compound & system & functional & remark & result \\
\hline
3-atom indium cluster on oxygen-covered Ru(0001) (1/4 monolayer, hcp hollows, 2×2) & non-reacted adsorption configuration & r²SCAN+rVV10 & this method missed its lab check; the slab's magnetism may be an artefact; the heaped form may be barely stable, or a saddle & energy of the heaped or upright form less the flat-lying form 1.27 eV \\
w-Al$_{0.67}$Sc$_{0.33}$N:(Si,C) with Si substituting 4.17% of cations and C substituting 4.17% of anions & zero external stress, random alloy modelled by one Al$_{30}$Sc$_{16}$Si$_{2}$C$_{2}$N$_{46}$ SQS & DFT-LDA & - & static permittivity perpendicular to c (at fixed strain) 10.10; static permittivity along c (at fixed strain) 14.61 \\